Computed values

Q: What does r²SCAN give for an ordered alloy formed by replacing 1 out of every 8 In atoms with Y in indium phosphide (InP) (#216) (electrically neutral F-43m cell of In7YP8, tensile test along [111], fully relaxed apart from the imposed strain)?
A: The transverse strain ε⊥ orthogonal to [1-10] and the load under an applied tensile strain of 15% is -2.8 %, the transverse strain ε⊥ orthogonal to [1-10] and the load under an applied tensile strain of 15.8% is -2.8 %, the transverse strain ε⊥ orthogonal to [1-10] and the load under an applied tensile strain of 16.2% is -2.8 %, the transverse strain ε⊥ orthogonal to [1-10] and the load under an applied tensile strain of 16.9% is -2.8 % and the transverse strain ε⊥ orthogonal to [1-10] and the load under an applied tensile strain of 17.5% is -2.8 %.